Calculations on C14H18O12S2Zn in P-1 with r2SCAN+rVV10 yield a Zn-site V_zz of -1.67 ×10²¹ V/m², a η of the EFG at Zn of 0.38, a Zn quadrupolar coupling magnitude of 4.93 MHz, a max. NQR freq. (Zn) of 1.44 MHz, a S-site V_zz of -20.6 ×10²¹ V/m² and a η of the EFG at S of 0.21. With DFT-r2SCAN, we obtain for the 121Sb Mössbauer parameters of filled skutterudite NaFe4Sb12 an isomeric shift of Sb referred to InSb of -0.74 mm/s, a signed quadrupole coupling constant (QCC) of Sb of 8.03 mm/s, a Sb-site V_zz of -18.3 ×10²¹ V/m² and a η of the EFG at Sb of 0.52. Calculations on rhodium with DFT-r2SCAN yield an ε_2^inter(3 eV) of 17 and an ε_2^inter(5 eV) of 4.1. Calculations on LaNi4Zn8 in I4/mmm with DFT-r2SCAN yield a Fermi-level density of states of 0.61 per eV per atom. With DFT-r2SCAN, we obtain for Mn3Co4Sb in I4/mmm a real permittivity ε′ at 633 nm of 16 and an imaginary part of the dielectric function at 633 nm of 10. Calculations on HfZrNb14 in Cmmm with DFT-r2SCAN yield a Hf 5d contribution to N(E_F) in states per eV per Hf atom of 1.17, a Zr 4d contribution to N(E_F) in states per eV per Zr atom of 1.22 and a Nb 4d contribution to N(E_F) in states per eV per Nb atom of 1.20. Calculations on Sc6PdAl5 in Cmmm with DFT-r2SCAN yield a reflectivity for light of wavelength 450 nm of 50 %, a reflectivity for light of wavelength 550 nm of 55 %, a reflectivity for light of wavelength 633 nm of 56 % and a reflectivity for light of wavelength 650 nm of 56 %. Calculations on the 119Sn Mössbauer parameters of MnSnF6 in Fm-3m with DFT-r2SCAN yield a Sn isomer shift relative to CaSnO3 or SnO2 of -0.30 mm/s, a Mössbauer quadrupole splitting of tin of 0.00 mm/s, a Sn-site V_zz of 0.027 ×10²¹ V/m² and a η of the EFG at Sn of 0.00.